{"formula": "NbOCl3", "sg": "P-42_1m", "case": "N substituting for O, 25% N doping", "xc": "HSE06 hybrid DFT", "remark": "doubtful", "computed widest gap in the density of states around EF [eV]": 1.254}
{"formula": "Hf2SeTe3", "sg": "P3m1", "case": "Sb substituting for Te (site 3 of 3), sublattice concentration 1/12", "xc": "r2SCAN+rVV10", "density of states N(E) averaged over approximately EF ± 0.4 eV [states/eV per atom]": 0.281}
{"formula": "CoW2B2", "sg": "Immm", "xc": "RPBE", "remark": "doubtful: it includes the strain energy of another functional's geometry", "formation energy [eV/atom]": -0.44}
{"formula": "β-Si3N4", "case": "neutral H at an interstitial site, silicon-rich, 42 atoms/cell", "xc": "TPSS", "remark": "doubtful: it includes the strain energy of another functional's geometry", "defect formation enthalpy ΔHf [eV]": 4.07}
{"formula": "InCu2Sb", "sg": "P-6m2", "case": "(11-20) surface, 12.6 Å film", "xc": "PET-OMat-S (machine-learned potential)", "specific surface energy [J m-2]": 0.77}
{"formula": "MoW2TaSe8", "sg": "Pmm2", "case": "P substituting for Se (next to 1 Mo and 2 W), sublattice concentration 1/16", "xc": "PBE+D3(BJ)", "remark": "doubtful", "density of states N(E) averaged over approximately EF ± 0.4 eV [states/eV per atom]": 0.361}
{"formula": "Zr2Zn", "sg": "Fmmm", "xc": "DFT (PBE)", "average volume per atom [Å3/atom]": 20.5}
{"formula": "WNb(100) slab", "sg": "Cmmm", "case": "6.4 Å thick film", "xc": "PET-MAD-S 1.6 (machine-learned potential)", "specific surface energy [J m-2]": 3.37}
{"formula": "NbFeZn2", "sg": "P4/mmm", "case": "(110) surface, 3.9 Å film", "xc": "DFT (PBEsol)", "computed E_gap [eV]": 0.00}
{"formula": "CdMg4Se5", "sg": "R3m", "xc": "DFT (PBE)", "formation energy [eV/atom]": -1.13}
{"formula": "MgTiO3", "sg": "C2/m", "xc": "WC", "mh* (harmonic average over directions) [mₑ]": 2.073}
{"formula": "Ba2S3(110) slab", "sg": "I4_1md", "case": "8.6 Å thick film", "xc": "DFT (PBE)", "specific surface energy [J m-2]": 0.38}
{"formula": "InZr2C MAX phase(11-20) slab", "case": "5.0 Å thick film", "xc": "r2SCAN+rVV10", "work function [eV]": 3.62}
{"formula": "SnMn2Ti", "sg": "Ama2", "xc": "MACE-MPA-0 (machine-learned potential)", "formation energy [eV/atom]": -0.07}
{"formula": "In4PAs3", "sg": "Cm", "xc": "r2SCAN meta-GGA", "a-axis lattice constant [Å]": 14.84, "lattice parameter b [Å]": 8.566, "c-axis lattice parameter [Å]": 7.418, "ρ [g/cc]": 5.343, "mean nearest-neighbour (NN) spacing [Å]": 2.600, "conventional unit cell angle β [degrees]": 109.5}
{"formula": "GaAlScLaO6", "sg": "R3", "xc": "MACE-MPA-0 (machine-learned potential)", "VRH shear modulus G [GPa]": 84.64, "E_Hill [GPa]": 217.7, "elastic stiffness coefficient c11 [GPa]": 316.2, "elastic stiffness coefficient c12 [GPa]": 136.8, "elastic stiffness coefficient c13 [GPa]": 90.80, "elastic stiffness coefficient c33 [GPa]": 271.0}